compound & case & functional & remark & result \\
\hline
missing O atom with H added, near the boundary of amorphous HfO₂ on amorphous SiO₂ & z = 5.5 Å into amorphous SiO₂, with z = 0 at interface 1 & HSE & one site in one model; the passivant doesn't stay bonded at the defect; its depth differs with its charge; this method missed its lab check & +1/-1 CTL referenced to the VBM of amorphous HfO₂ 3.67 eV \\
missing O atom with H added, near the boundary of amorphous HfO₂ on amorphous Al₂O₃ & z = 5.0 Å into amorphous Al₂O₃, with z = 0 at interface 1 & TASK & one site in one model; a metastable level in HSE06; the same calculation in HSE06 missed its lab check & +1/0 CTL referenced to the VBM of amorphous HfO₂ 4.23 eV; 0/-1 CTL referenced to the VBM of amorphous HfO₂ 4.42 eV \\